Formula	Symmetry	System	Method	Result
ordered Mg0.4Cd0.2Zn0.4O	R-3m, no. 166	-	PET-MAD-S 1.6 (machine-learned potential)	lowest Γ-point phonon frequency excluding acoustic modes (imaginary reported as negative) 77.67 cm⁻¹; κ_l,avg (300 K) 6.587 W/mK; κ_L (⊥ c, 300 K) 7.223 W/mK; phonon thermal conductivity along the c-axis at 300 K 5.314 W/mK; isotopically pure lattice thermal conductivity κ_pure at 300 K, averaged over x, y and z 6.693 W/mK
orthorhombic strontium zirconate	Pnma, no. 62	+4.5% shear, axes [010] and [100]	DFT-r2SCAN	lowest Γ-point phonon frequency excluding acoustic modes (imaginary reported as negative) 89.61 cm⁻¹; average high-frequency dielectric constant 4.252; polarization-averaged long-wavelength refractive index 2.062